Computed values

Q: What does DFT-r2SCAN give for TiTaW2 (space group Cmm2, no. 35) (remark: without LO-TO splitting)?
A: The highest phonon wavenumber at q = 0 (without LO–TO splitting) is 220 cm^-1.